Calculated properties

Q: What does DFT-r2SCAN give for RuLa8Ge2 (C2/m)?
A: The average QTAIM charge of La is 0.71 e, the average QTAIM charge of Ru is -1.96 e and the average QTAIM charge of Ge is -1.86 e.